Relaxed structures from a DFT study of these cases:
- bis(ethylcyclopentadienyl)ruthenium adsorbed on a full inhibitor layer of butylphosphonic acid (bound by BuPO3H2 → PC4H10O3* + ½ H2; 5.4 per nm²) on bare Co(0001)
- the reaction Ru(EtCp)2 → Ru(EtCp)* + EtCp* (Ru(EtCp)2 = bis(ethylcyclopentadienyl)ruthenium) at a full inhibitor layer of butylphosphonic acid (bound by BuPO3H2 → PC4H10O3* + ½ H2; 5.4 per nm²) on bare Co(0001)
- the reaction Ru(EtCp)2 → C14H17Ru* + H* (by C-H scission; Ru(EtCp)2 = bis(ethylcyclopentadienyl)ruthenium) at a full inhibitor layer of butylphosphonic acid (bound by BuPO3H2 → PC4H10O3* + ½ H2; 5.4 per nm²) on bare Co(0001)
- the reaction [C4H9O3P]H* + Ru(EtCp)2 → [C4H9O3P]Ru(EtCp)* + EtCpH (Ru(EtCp)2 = bis(ethylcyclopentadienyl)ruthenium) at a full inhibitor layer of butylphosphonic acid (bound by BuPO3H2 → PC4H10O3* + ½ H2; 5.4 per nm²) on bare Co(0001)
- bis(ethylcyclopentadienyl)ruthenium adsorbed on a full inhibitor layer of butylphosphonic acid (bound by BuPO3H2 → PC4H10O3* + ½ H2; 5.4 per nm²), less one molecule per cell, on bare Co(0001)
- the reaction Ru(EtCp)2 → C14H17Ru* + H* (by C-H scission; Ru(EtCp)2 = bis(ethylcyclopentadienyl)ruthenium) at a full inhibitor layer of butylphosphonic acid (bound by BuPO3H2 → PC4H10O3* + ½ H2; 5.4 per nm²), less one molecule per cell, on bare Co(0001)
- the reaction [C4H9O3P]H* + Ru(EtCp)2 → [C4H9O3P]Ru(EtCp)* + EtCpH (Ru(EtCp)2 = bis(ethylcyclopentadienyl)ruthenium) at a full inhibitor layer of butylphosphonic acid (bound by BuPO3H2 → PC4H10O3* + ½ H2; 5.4 per nm²), less one molecule per cell, on bare Co(0001)
- the reaction Ru(EtCp)2 → Ru(EtCp)* + EtCp* (Ru(EtCp)2 = bis(ethylcyclopentadienyl)ruthenium) at a full inhibitor layer of butylphosphonic acid (bound by BuPO3H2 → PC4H10O3* + ½ H2; 5.4 per nm²), less one molecule per cell, on bare Co(0001)

They can include metastable forms and reference structures, such as a clean host or a free molecule. Learned potentials proposed many of the starting structures, and made any amorphous part.

A slab (C42Co112H88O21P7Ru, net moment 201.9 μB), relaxed in r2SCAN+rVV10 with the first 56 atoms held:
271
Lattice="13.0347 0 0 -6.5174 11.2884 0 0 0 32.5" pbc="T T F"
Co 3.724 0.537 6
Co 10.242 0.537 6
Co -0.466 1.344 6
Co 6.052 1.344 6
Co 1.862 2.15 6
Co 8.38 2.15 6
Co 4.19 2.957 6
Co 10.707 2.957 6
Co 0 3.763 6
Co 6.517 3.763 6
Co 2.328 4.569 6
Co 8.845 4.569 6
Co -1.862 5.375 6
Co 4.655 5.375 6
Co 0.465 6.182 6
Co 6.983 6.182 6
Co -3.724 6.988 6
Co 2.793 6.988 6
Co -1.397 7.794 6
Co 5.121 7.794 6
Co 0.931 8.601 6
Co 7.448 8.601 6
Co -3.259 9.407 6
Co 3.259 9.407 6
Co -0.931 10.213 6
Co 5.586 10.213 6
Co -5.121 11.02 6
Co 1.397 11.02 6
Co 5.121 0.269 8.001
Co 11.638 0.269 8.001
Co 0.931 1.075 8.001
Co 7.448 1.075 8.001
Co 3.259 1.881 8.001
Co 9.776 1.881 8.001
Co -0.931 2.688 8.001
Co 5.586 2.688 8.001
Co 1.397 3.494 8.001
Co 7.914 3.494 8.001
Co 3.724 4.3 8.001
Co 10.242 4.3 8.001
Co -0.465 5.107 8.001
Co 6.052 5.107 8.001
Co 1.862 5.913 8.001
Co 8.38 5.913 8.001
Co -2.328 6.719 8.001
Co 4.19 6.719 8.001
Co 0 7.526 8.001
Co 6.517 7.526 8.001
Co -4.19 8.332 8.001
Co 2.328 8.332 8.001
Co -1.862 9.138 8.001
Co 4.655 9.138 8.001
Co 0.466 9.945 8.001
Co 6.983 9.945 8.001
Co -3.724 10.751 8.001
Co 2.793 10.751 8.001
Co 3.738 0.544 10.048
Co 10.254 0.542 10.02
Co -0.464 1.376 10.025
Co 6.073 1.378 10.04
Co 1.879 2.184 10.048
Co -3.716 6.993 10.047
Co 2.811 6.991 10.037
Co -1.381 7.8 10.024
Co 5.128 7.817 10.045
Co 7.47 8.626 10.04
Co -3.231 9.436 10.026
Co -0.892 10.224 10.035
Co 8.376 2.179 10.066
Co 4.202 2.981 10.087
Co 10.728 2.98 10.055
Co 0.02 3.775 10.137
Co 6.529 3.78 10.1
Co 2.342 4.565 10.1
Co 8.844 4.573 10.098
Co -1.835 5.384 10.076
Co 4.669 5.358 10.087
Co 0.467 6.172 10.071
Co 7 6.174 10.051
Co 0.95 8.626 10.056
Co 3.287 9.415 10.059
Co 5.615 10.2 10.087
Co -5.105 11.011 10.067
Co 1.399 11.023 10.097
Co 5.199 0.296 11.909
Co 11.661 0.26 11.907
Co 0.913 1.081 11.875
Co 9.786 1.9 11.916
Co 4.233 6.735 11.922
Co 6.581 7.539 11.894
Co -4.155 8.38 11.93
Co -1.852 9.155 11.924
Co 7.533 1.087 12.048
Co 3.219 1.864 11.963
Co 5.55 2.66 12.021
Co 10.246 4.34 11.99
Co 1.882 5.962 11.963
Co 8.446 5.963 12.044
Co -2.307 6.778 11.96
Co 0.015 7.564 11.957
Co 2.337 8.339 11.962
Co -3.698 10.764 12.036
Co 2.84 10.777 11.97
Co -0.977 2.662 12.066
Co 1.385 3.485 12.116
Co 7.864 3.497 12.07
Co 3.706 4.311 12.108
Co -0.478 5.11 12.087
Co 6.078 5.166 12.051
Co 4.646 9.123 12.087
Co 0.45 9.945 12.073
Co 7.013 9.959 12.086
O 1.272 7.184 13.569
O 2.955 0.568 13.728
O 8.791 0.553 13.664
O 9.581 5.323 13.706
O 5.382 1.274 13.79
O 5.861 5.809 14.024
O -1.054 2.319 14.108
O 1.341 3.139 14.08
O -0.488 5.447 14.093
O 6.939 10.17 14.11
O 7.924 3.492 14.161
O 3.682 4.518 14.183
O 4.692 8.966 14.177
O 0.526 10.099 14.166
P 4.235 0.615 14.577
P 0.558 6.367 14.682
H 6.412 7.093 14.687
H -0.905 10.245 14.666
H 0.713 0.273 14.786
H 10.854 2.983 14.755
P 9.046 4.342 14.77
H 3.456 9.58 14.817
P 1.663 10.934 14.755
P 0.266 2.459 14.899
H 6.627 3.541 14.866
P 4.954 4.932 14.906
H 2.294 5.067 14.94
P 6.017 9.243 14.9
O -1.846 10.45 14.989
O 6.756 7.893 15.201
O 0.729 1.056 15.413
O 10.165 3.451 15.364
O 5.772 3.698 15.409
H -0.946 8.03 15.368
O 2.748 10.022 15.401
O 1.67 5.62 15.498
H 6.94 1.393 15.73
H 3.181 2.266 15.851
H 7.604 5.816 15.945
C -0.141 7.491 15.879
C 7.665 0.675 16.123
C 3.856 1.446 16.115
H 3.827 6.608 16.115
H 0.639 8.222 16.113
H -0.603 4.184 16.242
C 8.505 5.264 16.209
H 5.206 10.961 16.241
H 8.558 1.25 16.399
C 4.537 5.827 16.399
H 9.281 6.019 16.383
H 4.776 1.901 16.484
C -0.035 3.283 16.468
C 5.689 10.009 16.487
H 5.445 6.33 16.743
H -4.135 11.283 16.747
H 0.935 3.613 16.85
H -1.457 6.115 16.901
H 6.655 10.271 16.93
H 4.012 8.713 16.952
H -0.336 10.694 17.039
H 11.322 2.07 17.097
H 3.172 4.306 17.123
C 3.239 0.525 17.169
C -0.657 6.822 17.151
H 7.531 3.653 17.271
C 0.593 11.198 17.324
C -0.764 2.433 17.508
C 8.295 4.414 17.461
C 3.964 4.953 17.513
C 4.825 9.223 17.473
H -2.549 11.05 17.459
H 0.144 6.232 17.611
H 1.298 10.414 17.618
H -0.169 1.547 17.746
H 9.221 3.877 17.692
H -2.015 8.392 17.712
H 4.75 4.286 17.89
H 5.425 8.447 17.96
H 3.676 10.947 17.998
H 2.112 2.103 18.085
H 6.199 1.647 18.212
C -1.172 7.846 18.154
H 2.588 6.413 18.258
H -0.389 8.59 18.334
C 2.793 1.305 18.398
C 6.852 0.821 18.52
H -1.663 4.091 18.541
H 6.906 5.711 18.484
C 4.222 10.152 18.521
C 3.407 5.799 18.649
C 7.886 5.252 18.668
H 7.798 1.284 18.827
C -1.04 3.222 18.782
H 8.59 6.085 18.782
H 3.659 1.804 18.851
H 4.177 6.502 18.987
H 2.469 8.956 18.965
H -5.304 11.241 18.996
H 5.029 10.647 19.073
H -0.096 3.628 19.167
H -2.358 6.457 19.329
C 2.101 0.424 19.428
H -1.253 10.937 19.42
H 10.373 1.972 19.501
H 2.122 4.282 19.515
C -1.582 7.214 19.474
C 3.295 9.442 19.495
C 6.228 0.083 19.697
H 7.254 8.083 19.67
C 2.921 4.963 19.823
H -3.758 10.912 19.778
C 11.323 2.381 19.859
H 7.084 3.655 19.902
C 7.85 4.434 19.952
H -0.731 6.722 19.955
H 0.355 10.554 20.034
H 11.954 1.535 20.143
H 8.81 3.937 20.117
H 3.828 8.673 20.057
H 3.731 4.348 20.228
H -1.972 7.962 20.167
H 2.867 10.143 20.216
H 1.784 1 20.301
H 6.062 0.749 20.546
C 6.63 8.211 20.543
H 2.538 5.588 20.633
H 11.12 2.964 20.759
H 7.646 5.062 20.822
H 5.734 6.177 20.832
H 6.93 10.365 21.072
C 5.827 7.2 21.162
C 6.46 9.419 21.286
H -2.782 9.482 21.592
H -3.143 6.756 21.78
C 5.16 7.775 22.293
C 5.56 9.149 22.363
H 4.459 5.056 22.514
H 3.732 0.433 22.608
Ru 7.328 7.896 22.579
C -3.688 7.086 22.652
H 3.168 7.202 22.724
C -2.85 9.558 22.682
H -4.417 11.047 22.742
H -1.824 9.447 23.055
H 5.229 9.858 23.107
C -3.382 10.931 23.068
C 4.161 7.103 23.181
C -3.673 8.414 23.19
H 8.278 5.228 23.304
C 4.452 5.63 23.442
C 8.49 6.275 23.458
H 5.43 5.513 23.912
H 3.694 5.192 24.094
H 4.115 7.647 24.129
H -3.351 11.081 24.149
C -4.534 8.411 24.337
C 7.965 7.096 24.502
H -4.75 9.26 24.967
H 7.286 6.781 25.28

A slab (C42Co112H88O21P7Ru, net moment 202 μB), relaxed in r2SCAN+rVV10 with the first 56 atoms held:
271
Lattice="13.0347 0 0 -6.5174 11.2884 0 0 0 32.5" pbc="T T F"
Co 3.724 0.537 6
Co 10.242 0.537 6
Co -0.466 1.344 6
Co 6.052 1.344 6
Co 1.862 2.15 6
Co 8.38 2.15 6
Co 4.19 2.957 6
Co 10.707 2.957 6
Co 0 3.763 6
Co 6.517 3.763 6
Co 2.328 4.569 6
Co 8.845 4.569 6
Co -1.862 5.375 6
Co 4.655 5.375 6
Co 0.465 6.182 6
Co 6.983 6.182 6
Co -3.724 6.988 6
Co 2.793 6.988 6
Co -1.397 7.794 6
Co 5.121 7.794 6
Co 0.931 8.601 6
Co 7.448 8.601 6
Co -3.259 9.407 6
Co 3.259 9.407 6
Co -0.931 10.213 6
Co 5.586 10.213 6
Co -5.121 11.02 6
Co 1.397 11.02 6
Co 5.121 0.269 8.001
Co 11.638 0.269 8.001
Co 0.931 1.075 8.001
Co 7.448 1.075 8.001
Co 3.259 1.881 8.001
Co 9.776 1.881 8.001
Co -0.931 2.688 8.001
Co 5.586 2.688 8.001
Co 1.397 3.494 8.001
Co 7.914 3.494 8.001
Co 3.724 4.3 8.001
Co 10.242 4.3 8.001
Co -0.465 5.107 8.001
Co 6.052 5.107 8.001
Co 1.862 5.913 8.001
Co 8.38 5.913 8.001
Co -2.328 6.719 8.001
Co 4.19 6.719 8.001
Co 0 7.526 8.001
Co 6.517 7.526 8.001
Co -4.19 8.332 8.001
Co 2.328 8.332 8.001
Co -1.862 9.138 8.001
Co 4.655 9.138 8.001
Co 0.466 9.945 8.001
Co 6.983 9.945 8.001
Co -3.724 10.751 8.001
Co 2.793 10.751 8.001
Co 3.732 0.539 10.046
Co 10.253 0.536 10.008
Co -0.467 1.375 10.014
Co 1.877 2.192 10.034
Co 7 6.168 10.012
Co 2.821 6.999 10.039
Co -1.378 7.795 10.029
Co 5.14 7.811 10.037
Co 3.282 9.416 10.041
Co -0.927 10.212 10.032
Co 6.067 1.373 10.052
Co 8.363 2.167 10.073
Co 4.208 2.977 10.079
Co 10.727 2.983 10.068
Co 0.02 3.777 10.128
Co 6.536 3.772 10.085
Co 8.871 4.548 10.069
Co 2.344 4.567 10.092
Co -1.855 5.372 10.098
Co 4.654 5.363 10.083
Co 0.464 6.165 10.062
Co -3.716 7.024 10.053
Co 0.948 8.625 10.052
Co 7.497 8.614 10.075
Co -3.267 9.413 10.124
Co 5.631 10.199 10.054
Co -5.085 11.027 10.063
Co 1.384 11.025 10.094
Co 5.166 0.31 11.908
Co 11.656 0.262 11.887
Co 0.912 1.098 11.857
Co 3.21 1.885 11.949
Co 9.79 1.88 11.884
Co 8.381 5.904 11.918
Co 1.899 5.967 11.947
Co 0.02 7.549 11.938
Co 6.592 7.563 11.89
Co -0.95 2.658 12.046
Co 5.553 2.693 12.03
Co 6.079 5.164 11.98
Co -2.291 6.738 11.973
Co 4.272 6.741 11.962
Co 2.333 8.327 11.967
Co -1.871 9.149 11.961
Co 4.64 9.146 11.996
Co 0.395 9.94 12.025
Co 7.028 9.968 12.033
Co 2.813 10.762 11.958
Co 7.522 1.083 12.091
Co 1.395 3.503 12.101
Co 7.89 3.505 12.079
Co 3.708 4.316 12.097
Co 10.245 4.304 12.084
Co -0.473 5.12 12.097
Co -3.723 10.777 12.122
Co -4.086 8.327 12.399
H -3.731 6.822 12.973
O 1.351 7.241 13.546
O 8.699 0.337 13.684
O 3.08 0.782 13.747
O 5.466 1.59 13.788
O 5.595 6.229 13.782
O -0.912 2.148 14.042
O 4.551 9.185 14.028
O 6.743 10.473 14.022
O 1.356 3.254 14.081
O 10.107 4.539 14.056
O -0.426 5.559 14.082
O 0.246 10.069 14.11
O 7.9 3.307 14.162
O 3.74 4.596 14.191
C -3.469 8.684 14.356
H -2.453 9.077 14.405
P 4.304 1.046 14.645
H 6.267 7.45 14.559
H -4.132 9.522 14.587
P 0.64 6.446 14.68
H 3.31 9.404 14.666
P 1.498 10.71 14.716
H 10.829 2.198 14.753
H 6.747 3.839 14.751
P 4.949 5.268 14.821
P 5.822 9.545 14.805
H -0.965 10.565 14.793
H 0.822 0.386 14.859
P 0.33 2.495 14.889
P 9.219 3.646 14.889
H 2.354 5.106 14.914
H 8.622 6.868 15.114
O 6.577 8.216 15.128
O 2.457 9.599 15.216
O 9.964 2.324 15.285
O -1.719 11.016 15.319
O 6.005 4.271 15.356
C -3.629 7.563 15.415
O 0.921 1.165 15.478
O 1.741 5.664 15.479
H -2.717 6.96 15.456
H -0.947 7.959 15.521
H 3.19 2.835 15.702
H 6.938 1.151 15.897
C -0.016 7.552 15.917
H 0.688 8.379 15.983
H 4.833 11.25 16.019
C 3.909 2.092 16.051
H -0.887 4.105 16.068
H 3.741 6.901 16.078
C 7.648 0.369 16.177
H 4.837 2.629 16.262
H 8.11 5.201 16.269
C 4.572 6.226 16.293
C 5.387 10.357 16.336
H 8.589 0.873 16.409
C -0.147 3.364 16.386
H 5.457 6.847 16.434
C 8.845 4.42 16.465
H 0.731 3.927 16.713
H 9.761 4.929 16.786
C -4.046 8.138 16.764
H -2.902 10.032 16.839
H 6.325 10.718 16.767
H 3.65 9.23 16.998
H 2.489 0.855 17.098
H -0.266 10.299 17.137
H 11.516 1.888 17.177
H 7.414 3 17.234
H -0.335 5.825 17.214
C -3.694 9.43 17.249
C 3.421 1.375 17.313
C -0.186 6.903 17.3
H 7.374 6.758 17.444
C 4.601 9.586 17.394
C 0.651 10.846 17.376
C -0.675 2.49 17.523
H 3.337 4.979 17.548
H 4.151 0.62 17.616
C 8.335 3.49 17.563
H 5.044 4.566 17.573
C 4.343 5.405 17.56
H 1.934 7.117 17.578
C 7.888 7.698 17.564
H 1.411 10.101 17.63
H 9.07 2.698 17.741
H 5.169 8.708 17.696
H 0.105 1.788 17.836
H -1.095 7.298 17.762
H 2.518 3.133 18.165
C 1.028 7.187 18.187
C -4.637 9.835 18.244
H 10.22 0.028 18.279
H 6.257 1.276 18.268
H -1.914 4.014 18.376
C 7.488 8.752 18.444
C 3.222 2.35 18.469
H 0.971 8.23 18.518
C 6.922 0.46 18.574
C 4.344 10.484 18.598
H 4.17 2.858 18.67
C -1.118 3.338 18.709
H 7.309 5.011 18.681
C 4.548 6.223 18.831
H 5.531 6.706 18.785
H -4.653 10.781 18.758
H 7.865 0.932 18.863
C 8.087 4.258 18.854
H 3.816 7.034 18.866
H 5.288 10.943 18.915
H -0.288 3.978 19.022
H 8.99 4.828 19.084
H 1.459 5.264 19.078
Ru -3.622 8.142 19.079
H 6.667 8.733 19.144
C 1.168 6.27 19.392
H 2.775 9.272 19.485
H -1.148 10.551 19.463
H 10.587 1.888 19.626
H -1.934 5.787 19.647
H 1.694 1.35 19.653
C 2.723 1.704 19.755
H -0.771 8.223 19.846
C 3.705 9.767 19.778
C -0.205 11.02 19.756
C 11.433 2.523 19.899
H 6.76 2.866 19.871
H 3.343 0.848 20.036
C 7.696 3.4 20.049
H 0.24 6.185 19.957
H 5.264 4.634 20.117
C 4.472 5.385 20.1
H 1.934 6.633 20.08
C -2.363 6.664 20.105
H 0.46 10.234 20.125
H 3.519 4.861 20.178
C -1.746 7.948 20.211
H 4.37 8.999 20.182
H -0.81 1.869 20.276
H 8.463 2.657 20.276
H 6.113 0.411 20.589
H 2.738 2.416 20.583
H 3.472 10.463 20.587
H 11.115 3.169 20.721
C -3.64 6.746 20.74
H -5.565 10.276 20.848
H 7.555 4.011 20.944
H 8.679 5.948 20.853
C -2.639 8.813 20.908
H 4.584 6.006 20.992
H -2.457 9.85 21.143
C -3.822 8.076 21.235
H 7.163 7.947 21.745
C -5.323 10.03 21.882
C 8.034 8.547 22.029
H -4.478 10.654 22.181
H 6.861 10.304 22.508
H 8.221 8.324 23.087

A slab (C42Co112H88O21P7Ru, net moment 202.2 μB), relaxed in r2SCAN+rVV10 with the first 56 atoms held:
271
Lattice="13.0347 0 0 -6.5174 11.2884 0 0 0 32.5" pbc="T T F"
Co 3.724 0.537 6
Co 10.242 0.537 6
Co -0.466 1.344 6
Co 6.052 1.344 6
Co 1.862 2.15 6
Co 8.38 2.15 6
Co 4.19 2.957 6
Co 10.707 2.957 6
Co 0 3.763 6
Co 6.517 3.763 6
Co 2.328 4.569 6
Co 8.845 4.569 6
Co -1.862 5.375 6
Co 4.655 5.375 6
Co 0.465 6.182 6
Co 6.983 6.182 6
Co -3.724 6.988 6
Co 2.793 6.988 6
Co -1.397 7.794 6
Co 5.121 7.794 6
Co 0.931 8.601 6
Co 7.448 8.601 6
Co -3.259 9.407 6
Co 3.259 9.407 6
Co -0.931 10.213 6
Co 5.586 10.213 6
Co -5.121 11.02 6
Co 1.397 11.02 6
Co 5.121 0.269 8.001
Co 11.638 0.269 8.001
Co 0.931 1.075 8.001
Co 7.448 1.075 8.001
Co 3.259 1.881 8.001
Co 9.776 1.881 8.001
Co -0.931 2.688 8.001
Co 5.586 2.688 8.001
Co 1.397 3.494 8.001
Co 7.914 3.494 8.001
Co 3.724 4.3 8.001
Co 10.242 4.3 8.001
Co -0.465 5.107 8.001
Co 6.052 5.107 8.001
Co 1.862 5.913 8.001
Co 8.38 5.913 8.001
Co -2.328 6.719 8.001
Co 4.19 6.719 8.001
Co 0 7.526 8.001
Co 6.517 7.526 8.001
Co -4.19 8.332 8.001
Co 2.328 8.332 8.001
Co -1.862 9.138 8.001
Co 4.655 9.138 8.001
Co 0.466 9.945 8.001
Co 6.983 9.945 8.001
Co -3.724 10.751 8.001
Co 2.793 10.751 8.001
Co 3.732 0.538 10.039
Co 10.249 0.536 10.005
Co -0.472 1.383 10.012
Co 1.878 2.193 10.036
Co 6.999 6.168 10.018
Co 2.824 6.993 10.043
Co -1.371 7.795 10.027
Co 5.137 7.807 10.044
Co 3.284 9.413 10.041
Co -0.923 10.208 10.027
Co -5.098 11.034 10.043
Co 6.067 1.37 10.055
Co 8.36 2.167 10.07
Co 4.207 2.977 10.076
Co 10.721 2.99 10.066
Co 0.018 3.782 10.126
Co 6.532 3.774 10.08
Co 2.341 4.566 10.088
Co 8.863 4.561 10.085
Co -1.856 5.382 10.109
Co 4.653 5.365 10.09
Co 0.464 6.166 10.068
Co -3.714 7.018 10.064
Co 0.952 8.62 10.054
Co 7.494 8.619 10.078
Co -3.271 9.408 10.112
Co 5.628 10.202 10.051
Co 1.384 11.024 10.095
Co 5.169 0.295 11.906
Co 11.651 0.268 11.882
Co 0.912 1.095 11.852
Co 9.787 1.883 11.879
Co 0.032 7.541 11.95
Co 6.586 7.552 11.902
Co 3.211 1.881 11.951
Co -0.957 2.659 12.039
Co 5.551 2.676 12.027
Co 6.077 5.14 11.987
Co 8.416 5.914 11.959
Co 1.901 5.956 11.954
Co 4.283 6.731 11.988
Co -2.304 6.761 11.981
Co 2.348 8.317 11.964
Co -1.869 9.136 11.952
Co 4.657 9.149 11.997
Co 0.399 9.924 12.021
Co 7.035 9.984 12.026
Co -3.698 10.795 12.044
Co 2.816 10.757 11.955
Co 7.521 1.075 12.102
Co 1.386 3.497 12.099
Co 7.878 3.491 12.069
Co 3.702 4.301 12.09
Co 10.23 4.316 12.082
Co -0.489 5.115 12.108
Co -4.08 8.343 12.438
H 7.887 7.185 12.979
O 1.345 7.2 13.56
O 8.691 0.303 13.682
O 3.065 0.75 13.739
O 5.466 1.524 13.767
O 5.491 6.206 13.779
O -0.916 2.074 14.027
O 4.608 9.207 14.024
O 1.332 3.211 14.075
O 10.046 4.543 14.05
O -0.452 5.536 14.095
O 0.262 10.005 14.105
O 6.868 10.374 14.053
O 7.871 3.259 14.152
O 3.707 4.507 14.198
C -3.296 8.404 14.31
H -2.314 8.862 14.427
H -4.018 9.232 14.436
P 4.302 0.979 14.624
H 6.229 7.386 14.573
H 10.821 2.163 14.714
H 6.719 3.811 14.734
P 0.632 6.403 14.692
H 3.359 9.393 14.654
P 1.511 10.654 14.708
P 4.896 5.218 14.823
P 5.886 9.496 14.82
H -0.96 10.496 14.755
H 0.879 0.341 14.866
P 0.316 2.441 14.883
P 9.189 3.609 14.876
H 2.319 5.024 14.91
H 8.713 6.673 15.103
O 9.957 2.296 15.246
O 6.569 8.129 15.154
O 2.488 9.552 15.19
O 5.991 4.255 15.343
O -1.735 10.93 15.268
C -3.524 7.348 15.412
O 0.924 1.126 15.485
O 1.723 5.597 15.479
H -2.635 6.72 15.509
H -0.914 7.94 15.575
H 3.219 2.766 15.713
H 6.936 1.078 15.897
C 3.935 2.012 16.047
C 0.011 7.505 15.951
H 0.737 8.313 16.021
H 4.917 11.215 16.031
H -0.914 4.053 16.052
H 3.691 6.835 16.106
C 7.651 0.299 16.175
H 4.868 2.54 16.261
H 8.069 5.115 16.294
C 4.526 6.16 16.306
C 5.451 10.311 16.35
H 8.588 0.809 16.415
C -0.177 3.31 16.373
H 5.413 6.782 16.438
C 8.814 4.342 16.472
H 0.701 3.872 16.705
C -3.968 7.981 16.73
H 9.725 4.855 16.8
H -2.797 9.864 16.792
H 6.387 10.653 16.797
H 3.684 9.21 16.973
H 2.516 0.757 17.065
H -0.266 10.222 17.117
H 11.476 1.845 17.166
H 7.394 2.906 17.234
H -0.304 5.761 17.226
C -3.603 9.277 17.196
C 3.442 1.279 17.296
C -0.16 6.838 17.326
H 7.409 6.648 17.409
C 4.636 9.542 17.387
C 0.652 10.764 17.365
C -0.709 2.439 17.51
C 7.942 7.578 17.519
H 4.173 0.524 17.598
C 8.317 3.393 17.56
H 5.015 4.489 17.566
H 3.311 4.912 17.58
C 4.319 5.333 17.572
H 1.958 7.049 17.617
H 1.409 10.013 17.611
H 9.056 2.601 17.724
H 5.18 8.648 17.685
H 0.067 1.73 17.819
H -1.073 7.222 17.791
H 2.515 3.023 18.148
C 1.048 7.114 18.222
C -4.557 9.717 18.166
H 6.257 1.181 18.28
H 3.744 11.269 18.286
H -1.933 3.968 18.373
C 7.545 8.656 18.368
C 3.222 2.244 18.457
C 6.924 0.363 18.575
H 0.989 8.154 18.562
C 4.378 10.43 18.599
H 4.163 2.76 18.672
C -1.138 3.288 18.699
H 7.306 4.91 18.696
H -4.566 10.671 18.663
C 4.558 6.143 18.842
H 5.545 6.617 18.778
H 7.867 0.833 18.867
C 8.079 4.151 18.86
H 3.835 6.962 18.895
H 5.324 10.88 18.926
H -0.303 3.925 19.005
H 8.987 4.714 19.089
H 1.469 5.183 19.1
Ru -3.592 8.026 19.056
H 6.712 8.663 19.054
C 1.181 6.188 19.421
H 2.802 9.213 19.465
H -1.136 10.431 19.452
H 1.691 1.217 19.613
H 10.573 1.84 19.627
C 2.712 1.587 19.732
H -1.922 5.681 19.7
C -0.198 10.907 19.749
C 3.729 9.706 19.769
C 11.42 2.475 19.894
H 6.749 2.762 19.878
H -0.767 8.12 19.903
H 3.341 0.74 20.023
H 0.251 6.102 19.982
C 7.689 3.289 20.053
H 5.282 4.543 20.109
C 4.497 5.301 20.109
H 1.947 6.542 20.113
C -2.364 6.562 20.136
H 0.473 10.123 20.112
H 3.54 4.785 20.201
C -1.751 7.848 20.245
H 4.392 8.934 20.172
H -0.82 1.822 20.266
H 8.452 2.541 20.273
H 6.114 0.289 20.588
H 2.702 2.297 20.563
H 3.491 10.396 20.582
H 11.107 3.122 20.716
C -3.659 6.651 20.732
H 8.656 5.855 20.834
H -5.56 10.198 20.751
C -2.666 8.72 20.905
H 7.558 3.897 20.951
H 4.631 5.917 21.002
H -2.492 9.761 21.131
C -3.856 7.986 21.208
H 7.11 7.87 21.64
C -5.369 9.949 21.796
C 7.973 8.465 21.956
H -4.537 10.569 22.136
H 6.787 10.227 22.381
H 8.118 8.242 23.021
